Q: What does r2SCAN give for the Ca-Zn-Ga compound CaZn3Ga2 (#71)?
A: The CIE L* is 85, the color coordinate a* is -1, the CIELAB b* is -1 and the CIELAB chroma is 2.

Q: What does r2SCAN give for Ni2P (dinickel phosphide) (#225)?
A: The CIE L* is 71, the color coordinate a* is 4, the CIELAB b* is -1 and the CIELAB chroma is 5.